{"compound": "cubic diamond (C)", "system": "Al_C defect, charge 0, spin 1/2, about C3v symmetry, nucleus: C with 4 C at 1.53 to 1.54 Å, 3.72 Å from the atom with the most spin, mean of 3 alike", "method": "r2SCAN on HSE06 geometries", "net spin on the atom (in its Voronoi cell) [electrons]": 0.009}
{"compound": "bare TiN(100) surface", "system": "ordered monolayer of the amine C6H7N (R-NH2 → RNH2*, R = phenyl), 3.74 molecules per square nanometre, with 1 in the computational cell", "method": "r2SCAN+rVV10 on rev-vdW-DF2 geometries", "remark": "this kind of calculation missed its lab check; such changes were mostly too negative", "change in work function on coating [eV]": -0.96}
{"compound": "gas-phase dissociative electron attachment e⁻ + GaCl2(SMe) → GaCl(SMe) + Cl⁻", "method": "ωB97M-V//ωB97X-D3(BJ)", "remark": "not checked against measurements", "thermochemical threshold energy at 0 K [eV]": 0.64}
{"compound": "OH-terminated α-cristobalite SiO2(101) bearing 4.9 single Si–OH groups per square nanometer", "system": "C atom (in C3H7ClSi; bonded to 2 H, C and Si) of the adsorbed product of the step O-Si(nPr)Cl2* + H → O-Si(nPr)Cl* + HCl (earlier: Si(nPr)Cl3 binds at O-H and loses Cl as HCl), adsorbate coverage of 0.61 per nm²", "method": "PBEsol ΔSCF on r2SCAN+rVV10 geometries", "remark": "its lab check passed, but had no case like this; the product may have lower forms", "core-level C 1s binding energy (from the vacuum level of the adsorbate-free surface, calibrated to one measured line) [eV]": 290.03}
{"compound": "self-trapped holes (a peroxide at charge +2) in amorphous In-Ga oxide (In:Ga = 3:1)", "system": "mean over sites at the top of the valence band, Fermi level at the conduction band minimum, against the perfect film", "method": "HISS", "remark": "a learned potential made the glass; not checked against measurements, and a related check on crystals missed", "formation energy (charge +2) [eV]": 3.19}
{"compound": "CH3C(C)C(CH2)CH3 + O → CH3C(CH2)C(C)CH2 + OH reaction with all species adsorbed on Ru(10-15)", "method": "harmonic transition-state theory on optB88-vdW//rev-vdW-DF2", "remark": "the same calculation in rev-vdW-DF2 missed its lab check on barriers", "log10 of the forward rate constant in s⁻¹ (200 °C, per site at unit coverages)": -0.1, "log10 of the forward rate constant in s⁻¹ (300 °C, per site at unit coverages)": 2.2, "log10 of the forward rate constant in s⁻¹ (400 °C, per site at unit coverages)": 3.8, "log10 of the backward rate constant in s⁻¹ (300 °C, per site at unit coverages)": 1.6}
{"compound": "reaction Ti(CH3CH(CH3)O)4* → Ti(CH3CH(CH3)O)3* + CH3CH(CH3)O* on Si-terminated C54-TiSi2(111)", "method": "r2SCAN+rVV10//rev-vdW-DF2", "remark": "the same calculation in rev-vdW-DF2 missed its lab check", "activation barrier from the adsorbed reactant [eV]": 1.38, "energy of the transition state relative to the gas-phase reactant [eV]": -0.62}
{"compound": "IrAl", "space_group": "Pm-3m, no. 221", "system": "free-standing 0.85 nm thick (110) film, thickness of 4 atomic planes", "method": "RPBE on rescaled r2SCAN geometries", "remark": "not checked against measurements", "excess energy over the bulk crystal (0 K) [eV/atom]": 0.353, "excess energy per nominal surface area (0 K) [J/m²]": 1.74}
{"compound": "Ti2CN", "space_group": "I41/amd", "system": "Si migration by the vacancy mechanism, an ordered alloy, on Ti's site, paired with a vacancy of Ti", "method": "optB86b-vdW on r2SCAN geometries", "remark": "not checked against measurements", "solute-vacancy binding energy (positive if they attract) [eV]": 0.32}
{"compound": "OH-terminated monoclinic ZrO2(-111) (4.5 bridging OH nm⁻²)", "system": "band of the bend of OH bonded to Hf and Zr (the 2nd highest in wavenumber of 3 such; one mode per cell) at the reacting site after the step O-H* + HfCl4 → O-HfCl3* + HCl, 1.3 nm² surface cell", "method": "r2SCAN+rVV10", "remark": "such values missed their lab check in r2SCAN+rVV10; the product may have lower forms; less sure, as it couples to atoms that were held", "harmonic wavenumber [cm-1]": 597}
{"compound": "gas-phase reaction BiCl3 + NH3 → BiCl2(NH2) + HCl", "method": "CCSD(T)//PBE0-D3(BJ)", "remark": "not checked against measurements", "reaction enthalpy at 298 K [kJ/mol]": 75.8}
{"compound": "amorphous In-Ga-Zn-O (In:Ga:Zn = 1:1:4)", "system": "Zn atom (bonded to 4 O; 2.46 Å from the defect) at interstitial H (charge -1; as H on metal; nearest metals Ga at 1.5 Å, Ga at 2.3 Å, Zn at 2.5 Å, Zn at 3.0 Å and Ga at 3.1 Å)", "method": "r2SCAN", "remark": "not checked against measurements; a learned potential made the glass; usually not the lowest form at this charge; without the cell's charged background, about 0.2 eV higher per unit of positive charge; with the core hole its sign may differ", "initial-state Zn 1s binding-energy shift (relative to its element's mean in the defect-free film) [eV]": -0.12, "initial-state Zn 1s binding-energy shift (relative to the same atom without the defect) [eV]": -0.07}